Simulation summary

- monoclinic Nb4Ir3Pt (P2/m), under an applied pressure of 5 GPa: DFT (r2SCAN) maximum first-shell Pt–neighbour separation r_max 2.835 Å, ΔV/V -1.781 %
- orthorhombic Cs4Au2AsP (Amm2): DFT (PBEsol) electron band mass 0.38 m_e